CaCdFe$_2$Ge$_4$O$_{12}$ in C2 was studied in r2SCAN, where its net spin moment equals 0.40 μB/atom.
a BeCdSSe(11-20) slab in P3m1 (17.1 Å film) was studied in PBEsol+D3(BJ), where its electron affinity χ equals 3.75 eV.
Within HSE06, a $\mathrm{V_{Ru}}$[0] center (next to 3 Mo, 3 Ni and 6 Ru) in MoRu$_3$Ni$_4$ in Cm (24-atom cell, from the pure elements) (remark: doubtful: it includes the strain energy of another functional's geometry) is found to have a formation energy of 1.84 eV.
Within r²SCAN+D3(BJ), Be$_2$SnPbSb$_4$ in I-4 (remark: doubtful: it includes the strain energy of another functional's geometry) is found to have an E$_{form}$ of 0.04 eV per atom.